First-principles data

Crystal & Space group & System & Method & Remark & Result & expt. \\
\hline
gas-phase dissociative electron attachment e⁻ + Si(NEt2)2 → Si(NEt2) + NEt2⁻ & - & - & r²SCAN-D4//ωB97X-D3(BJ) & not checked against measurements & thermochemical threshold energy at 0 K 2.58 eV & - \\
interstitial H at the Σ3 (112)[1-10] symmetric tilt grain boundary in fluorite CoSi2 & - & one solute atom per 1.04 nm² & DFT (r2SCAN) & not checked against measurements; the fracture surfaces are metastable & Rice-Wang change in the work of separation per solute atom (negative if embrittling) (solute at its most stable site on either fracture surface) -1.07 eV; change in the work of separation per area (solute at its most stable site on either fracture surface) -0.17 J/m²; free-surface segregation energy from an interstitial site in bulk CoSi2 (negative if bound) (solute at its most stable site on either fracture surface) -1.53 eV & - \\
gallium arsenide (GaAs) & F$\bar{4}$3m & B_Ga at the (110) APB, laterally displaced from the ideal structure, net charge 0 e (e > 0) & r²SCAN (VASP) & - & Bader charge of B (on the site nearest the fault plane) 0.0 e; shortest B-As distance (on the site nearest the fault plane) 2.155 Å; displacement of B off its site (on the site nearest the fault plane) 0.09 Å; Bader charge of B (far from the fault) 0.2 e; shortest B-As distance (far from the fault) 2.160 Å; displacement of B off its site (far from the fault) 0.01 Å & - \\
a-SiO$_2$ slab with 4.1 surface OH per nm² & - & reaction C4H10O3P* + H2O → BuPO3H2 + OH* at a full inhibitor layer of butylphosphonic acid (bound by BuPO3H2 + OH* → PC4H10O3* + H2O; 3.4 per nm²), 1.45 nm² supercell, gas pressure 10 Pa & transition-state theory on ωB97M-V//r²SCAN+rVV10 & r2SCAN+rVV10 missed its lab check on layers' densities and losses; one patch of a glass that a learned potential made; the slab has a lower form & Arrhenius activation energy of desorption of the gaseous product (250 °C) 1.09 eV; log10 of the rate constant of desorption of the gaseous product in s⁻¹ (250 °C) 9.3 & - \\
reduced-density amorphous InGaZnO$_4$ (ρ = 4.75 g cm⁻³) & - & O atom (neighbours Ga at 1.84 Å (which has 5 O), Zn at 1.88 Å (4 O), In at 2.09 Å (5 O); 2.75 Å from the defect) at interstitial H (charge -1; as H on metal; nearest metals In at 1.9 Å, In at 1.9 Å, Ga at 3.2 Å, Ga at 3.2 Å and Zn at 3.3 Å) & DFT (r2SCAN) & such values missed their lab check; a learned potential made the glass; usually not the lowest form at this charge; includes a lasting rearrangement of the glass & quadrupole coupling C_Q of ¹⁷O 4.89 MHz; field-gradient asymmetry η 0.53 & - \\
perovskite SrTiO3 with 1 Y for Sr and 1 Al for Ti in 8 formula units & - & one quasi-random cell, stress-free, space group P1 & DFT (LDA) & not checked against measurements & calculated band gap 2.15 eV & - \\
Si–N bond rupture upon H$_3$PO$_4$ attack on the silicon nitride model compound Si(NH$_2$)(OH)$_2$-NH$_2$ in aqueous media & - & 3 additional explicit H₂O, etchant at 1 mol L⁻¹, associative reaction path & PBE0-D3(BJ)/SMD//B3LYP-D4 & this method missed its lab check & Gibbs energy of the reactant complex relative to the separated reactants (25 °C) -27.5 kJ/mol; Gibbs energy of the first transition state relative to the separated reactants (Si-O forms, 25 °C) -3.4 kJ/mol; Gibbs energy of the first intermediate relative to the separated reactants (adduct, 25 °C) -37.6 kJ/mol; Gibbs energy of the second transition state relative to the separated reactants (2 H transfers, 25 °C) -23.7 kJ/mol; Gibbs energy of the second intermediate relative to the separated reactants (adduct, 25 °C) -71.4 kJ/mol; Gibbs energy of the third transition state relative to the separated reactants (Si-N breaks, 25 °C) -34.9 kJ/mol & - \\
silicon (Si) & Fd$\bar{3}$m & (111) equi-biaxial tensile straining with free Poisson relaxation perpendicular to the plane & DFT (PBEsol) & - & mean in-plane true stress (at 24% biaxial strain) 17.4 GPa & - \\
the aqueous equilibrium [Ga(H2O)6]³⁺ + C3H3NS ⇌ [Ga(C3H3NS)(H2O)5]³⁺ + H2O & - & ligand, in any protonation state: thiazole & PBE0-D3(BJ)/SMD//B3LYP-D4 with no outer waters & the same calculation in ωB97M-V/SMD missed its lab check; the method's mean absolute error on like measurements is 8.8 log units & log10 of the binding constant at 25 °C 2.5 & - \\
interstitial C at the asymmetric 53° grain boundary (12 -10 -2 3)/(-4 -6 10 13) in hcp Ru & - & site ranked 37 of 123 from the most stable by a learned potential, 0.77 solute atoms per nm² & r²SCAN + Landauer transport & this method missed its lab check on pure metals' clean boundaries & specific resistance added to the clean boundary's -0.015 fΩ m²; specific resistance 0.772 fΩ m²; mean electron reflection probability (incident from the (12 -10 -2 3) grain) 51.4 %; mean electron reflection probability (incident from the (-4 -6 10 13) grain) 58.7 %; Landauer conductance per area 0.7129 ×10¹⁵ S/m² & - \\
bare Cu(111) surface & - & ordered monolayer of the carboxylic acid C13H26O2 (R-COOH → RCOO* + ½ H2, R = dodecyl), areal density 5.21 nm⁻², 2-molecule supercell & optB88-vdW on rev-vdW-DF2 geometries & not checked against measurements; noisy by about 0.05 eV & work function of the uncoated surface 5.09 eV & - \\
single Ir atom on freestanding h-BN monolayer with a 21.8° tilt grain boundary of pentagon-heptagon (5-7) pairs containing N-N bonds & - & - & RPBE on r²SCAN+rVV10 geometries & the same calculation in r2SCAN+rVV10 missed its lab check & binding energy (at its deepest site, against the free atom, positive if bound) 2.04 eV; energy relative to an adatom on the pristine sheet (at its deepest site) -1.81 eV & - \\
Ga-doped polar orthorhombic Hf$_{0.5}$Zr$_{0.5}$O$_2$ (Pca2₁) with Ga on 6.25% of cation sites and charge-compensating vacancies on 1.56% of O sites & - & (111) film with ε$_{xx}$ = ε$_{yy}$ = +1% in the film plane, one Hf$_{15}$Zr$_{15}$Ga$_2$O$_{63}$ SQS supercell, all polar units switched together via the tetragonal phase & DFT (PBEsol) & the same calculation in r2SCAN+rVV10 missed its lab check; the tetragonal structure is distorted; real films switch at far lower fields & intrinsic coercive field from the path's steepest slope (forward) 7.2 MV/cm; intrinsic coercive field from the path's steepest slope (backward) 4.5 MV/cm & - \\
a-Si$_3$N$_4$ with 4.3 NH$_2$/nm² and 4.3 NH/nm² & - & reaction [C5H7O2]* + RuCp2 → C5H5* + [C5H7O2]Ru(C5H5) (RuCp2 = bis(cyclopentadienyl)ruthenium) at a full inhibitor layer of acetylacetone (enol) (bound by Hacac + NH2* → C5H7O2* + NH3; 3.4 per nm²), less one molecule per cell,, 1.16 nm² supercell, gas pressure 10 Pa & transition-state theory on ωB97M-V//r²SCAN+rVV10 & not checked against measurements; from a constrained structure, not a true saddle; its edge-sharing tetrahedra may be unusually reactive; one patch of a glass that a learned potential made; the final products' energy is unknown; the slab has a lower form; with estimated vibrations & log10 of the net rate per site in s⁻¹, ignoring competing reactions (150 °C) -61.4; log10 of the net rate per site in s⁻¹, ignoring competing reactions (250 °C) -49.8; log10 of the net rate per site in s⁻¹, ignoring competing reactions (350 °C) -41.9 & - \\
SiCl$_3$F on Si-terminated MnP-type RhSi(011), axes b < a < c & - & - & r²SCAN+rVV10//rev-vdW-DF2 & the same calculation in rev-vdW-DF2 missed its lab check & adsorption energy (negative if bound) -0.49 eV; formation energy (against HF(g), SiH4(g), HCl(g) and H2(g)) -4.35 eV & - \\
indium antimonide (InSb) & F$\bar{4}$3m & Mg_In at the (111) intrinsic stacking fault, charge state -1 & PBEsol on rescaled r²SCAN geometries (VASP) & not checked against measurements; uncertain by about 0.005 eV from the potential step across the fault & segregation energy (on the site nearest the fault plane, negative if bound, from the side of the polar fault on which the guest's energy is lower) -0.002 eV; segregation energy (on the lowest site near the fault, negative if bound, from the side of the polar fault on which the guest's energy is lower) -0.011 eV & - \\
gas-phase ion-pair formation e⁻ + Cu(nacnac)(PH3) → Cu(PH3)⁻ (as loosely held pieces) + nacnac⁺ (rearranged) + e⁻ & - & nacnac: N,N'-dimethyl-2,4-pentanediiminato & PBE0-D3(BJ)//ωB97X-D3(BJ) & not checked against measurements & thermochemical threshold energy at 0 K 7.58 eV & - \\
clean Ir(111) surface & - & C atom (bonded to 3 H and C; C-C 1.52 Å; 3.0 Å above the adsorbate-free surface's top heavy atom) of intact adsorbed AlEt3, 0.98 nm⁻² coverage & r²SCAN on r²SCAN+rVV10 geometries & partly dissociated, with a bond stretched by over 18% & Bader charge of C (ground state) 0.03 e; Bader charge of C (with the core hole, counting its charge) -1.11 e; adsorbate's gain of Bader electrons with the core hole (which overstates the charge transfer) 0.52 & - \\
interstitial O in amorphous Ga-Zn oxide (Ga:Zn = 2:1) & - & at a site where it rests at charge 0 as a peroxide ion, with O bonded to Ga at 1.89 Å, Zn at 2.10 Å, and O bonded to Ga at 1.95 Å, Zn at 2.16 Å, Zn at 2.22 Å, Fermi level at the conduction band minimum, against ½O2 & HISS & a learned potential made the glass; not checked against measurements, and a related check on crystals missed; a single hole may be bound too weakly; one site in one model & formation energy (charge -1) -0.67 eV & - \\
amorphous In-Ga-Zn oxide (In:Ga:Zn = 1:2:1) & - & O atom (neighbours Ga at 1.86 Å (which has 5 O), In at 2.24 Å (5 O), In at 2.26 Å (5 O), In at 2.36 Å (6 O); 2.53 Å from the defect) at an O vacancy holding one H (charge +1; as H on metal; the missing O was bonded to 1 In and 2 Ga; nearest metals Ga at 1.9 Å, In at 2.0 Å, Ga at 2.9 Å, In at 3.1 Å and Zn at 3.3 Å) & LAK ΔSCF on r²SCAN geometries & not checked against measurements; a learned potential made the glass; includes a lasting rearrangement of the glass; without the cell's charged background, about 0.2 eV higher per unit of positive charge & core-level O 1s binding-energy shift (relative to its element's mean in the defect-free film) -0.14 eV & - \\
gas-phase elimination of atomic bromine from RuCl2Br2⁺ yielding RuCl2Br⁺ & - & - & ωB97M-V//ωB97X-D3(BJ) & not checked against measurements; a ground state's spin is unsure & dissociation energy at 0 K 1.89 eV & - \\
Zr + In system (two neutral atoms in free space) & - & CM-frame energies, classical scattering off the repulsive wall of the lowest electronic state found & scalar-relativistic LDA & not checked against measurements & momentum-transfer cross section (at 100 eV) 5.17 Å²; momentum-transfer cross section (at 300 eV) 3.23 Å²; momentum-transfer cross section (at 1000 eV) 1.83 Å²; momentum-transfer cross section (at 3000 eV) 0.979 Å² & - \\
Si–Si bond cleavage in the silicon cluster model Si(SiH$_3$)F$_2$-SiH$_3$ by HF$_2$⁻ in the presence of NH$_4$⁺ in aqueous solution & - & reactants plus 3 explicit H2O, preformed etchant complex conc. 1 M, associative mechanism & ωB97M-V/SMD//B3LYP-D4 & this method missed its lab check; no saddle was found, so a constrained structure stands in for it & Gibbs energy of the second transition state relative to the separated reactants (Si-Si breaks, 25 °C) 62.9 kJ/mol; Gibbs energy of the third transition state relative to the separated reactants (Si-F forms and H transfer, 25 °C) 61.7 kJ/mol & - \\
o-hafnium oxide & Pca2$_1$ & Re substitutional on Hf & hybrid DFT (HSE06) & spin-orbit coupling matters here, and is left out; less sure for a partly filled d or f shell; the host's gap may be too narrow & transition level above valence band (+3/+2) 1.49 eV; transition level below conduction band (+3/+2) 4.59 eV; transition level above valence band (+2/+1) 1.84 eV; transition level below conduction band (+2/+1) 4.23 eV; transition level above valence band (+1/0) 3.07 eV; transition level below conduction band (+1/0) 3.01 eV & - \\
AuCu3-type YIn3 & Pm-3m & (001) top surface, current along [100], single crystal with fully diffuse surfaces & r²SCAN + a Boltzmann size-effect model & not checked against measurements; its bulk resistivity comes from a calculation that missed its lab check & thin-film resistivity at 295 K (5 nm thick) 24.0 μΩ cm; thin-film resistivity at 295 K (10 nm thick) 19.0 μΩ cm; thin-film resistivity at 295 K (20 nm thick) 16.1 μΩ cm & - \\
gaseous SbF2Br & - & name: bromodifluoroantimony & ωB97M-V without VV10//ωB97X-D3(BJ) & not checked against measurements & mean static electronic polarizability 8.98 Å³ & - \\
surface reaction SiCl$_3$OC(CH$_3$)(CHC(CH$_3$)(O))(ads) → SiCl$_2$OC(CH$_3$)(CHC(CH$_3$)(O))(ads) + Cl(ads) on CsCl-type RuSi(110) with Ru/Si termination & - & - & rev-vdW-DF2 & this method missed its lab check; a lower, chelated state may have been missed & activation barrier from the adsorbed reactant 0.65 eV & - \\
5-layer stack of BN in Ab Ba Ac Cb Bc stacking & - & anion positions in capital letters, lowest atomic plane first & optB86b-vdW & not checked against measurements & valence band maximum relative to the vacuum above -5.715 eV; conduction band minimum relative to the vacuum above -1.700 eV & - \\
CH$_3$CH(CH$_3$)NCHCH$_3$(ads) on NiAl(110) with Al/Ni termination & - & - & detailed balance with unit sticking on r²SCAN+rVV10//rev-vdW-DF2 & the same calculation in rev-vdW-DF2 missed its lab check on binding energies & log10 of the desorption rate constant in s⁻¹ (200 °C) 6.4; log10 of the desorption rate constant in s⁻¹ (300 °C) 8.3; log10 of the desorption rate constant in s⁻¹ (400 °C) 9.5 & - \\
wurtzite GaN with Mg on 4.17% of the cation sites and O on 4.17% of the anion sites & - & cell and ions relaxed to zero stress, one Ga$_{46}$Mg$_2$N$_{46}$O$_2$ SQS cell, single ferroelectric domain & hybrid DFT (HSE06) & not checked against measurements & piezoelectric constant e33 0.81 C/m²; piezoelectric constant e31 -0.43 C/m²; piezoelectric constant e15 -0.30 C/m²; piezoelectric constant e31,f of a clamped film -0.64 C/m² & - \\
zirconium trialuminide (ZrAl$_3$) & I4/mmm & (103) slab, outer planes as cut: Al/Zr/Al/Al at depths of 0.0/0.5/0.8/1.2 Å, axes: 4.0 × 4.0 × 17.3 Å & optB88-vdW//rev-vdW-DF2 & not checked against measurements & work function 4.37 eV & ZrAl3 (phase not stated): work function = 3.31 eV (1400 K, approximate) \\
SrTiO$_3$ perovskite & - & (001) film pseudomorphic on CaRuO$_3$, I4cm phase, pseudocubic notation with a ≤ b & r²SCAN+rVV10 & this method missed its lab check; the cell is polar, so this may be a frozen ferroelectric's response; r2SCAN+rVV10 missed a lab check of how strain shifts anatase's soft mode; omits the quantum motion that keeps real SrTiO3 non-polar & soft-mode frequency along a 151 cm-1; soft-mode frequency along b 151 cm-1; soft-mode frequency along c 139 cm-1; soft-mode share of the ionic permittivity along a 0.32; soft-mode share of the ionic permittivity along b 0.32; soft-mode share of the ionic permittivity along c 0.28 & - \\